Crystal; Symmetry; Case; Method; Remark; Result
TaV5O12; C2/m; -; r2SCAN meta-GGA; -; ⟨d_NN⟩ (V site, 6-fold coordination) 1.942 Å
La5ScP6; C2/m; -; HSE06 hybrid DFT; -; theoretical E_g 0.0 eV
Li2YAsO4; P2/m; -; MACE-MPA-0 (machine-learned potential); -; bulk modulus B 83 GPa
Cs2TlCrF6; Fm-3m; -; r2SCAN meta-GGA; -; "Poisson's ratio (Voigt–Reuss–Hill average) 0.327; longitudinal wave velocity of the polycrystalline aggregate 3.401 km s⁻¹; transverse acoustic velocity v_T in polycrystalline form 1.725 km s⁻¹; elastic-constant Debye temperature T_D 214.7 K"
In2O2Te; I4/mmm; -; SevenNet-0 (machine-learned potential); doubtful: the cell is unstable against strain in DFT; "elastic stiffness coefficient c11 123.0 GPa; elastic stiffness coefficient c12 102.9 GPa; elastic stiffness coefficient c13 37.00 GPa; elastic stiffness coefficient c33 78.48 GPa; elastic stiffness coefficient c44 -21.98 GPa"
Hf2ZrTiN4; C2/m; uniaxial strain ε = -1% along [100]; DFT (PBEsol); -; V/N 11 Å³ per atom
HfZr6In; Amm2; uniaxial strain ε = -0.8% along [001]; PET-OMat-S (machine-learned potential); -; V/N 23 Å³ per atom
Ir3Fe3Cu2; Cmmm; biaxially strained by -2.4% in the (001) plane; r2SCAN meta-GGA; -; "near-Fermi-level density of states (DOS, window half-width ≈ 0.2 eV) 0.670 states/eV per atom; spin polarization around the Fermi energy -13.30 %; maximum spin magnetic moment on a single atom 2.995 Bohr magnetons"